DFT results

zinc-blende AsGa (#216), W in an interstitial position, +2 charge state, spin-1, near-C_3v symmetry by PBEsol on HSE06 geometries -> total spin-up minus spin-down population of the As atoms 0.59 electrons, total spin-up minus spin-down population of the Ga atoms 0.23 electrons, total spin-up minus spin-down population of the W atoms 1.18 electrons
wurtzite GaN (#186), As–Mg defect pair (As(N)–Mg(Ga)), q = 0, S = 1/2, approximately C_3v symmetry by r²SCAN on HSE06 geometries -> total spin-up minus spin-down population of the As atoms 0.48 electrons, total spin-up minus spin-down population of the Ga atoms 0.05 electrons, total spin-up minus spin-down population of the Mg atoms 0.05 electrons, total spin-up minus spin-down population of the N atoms 0.42 electrons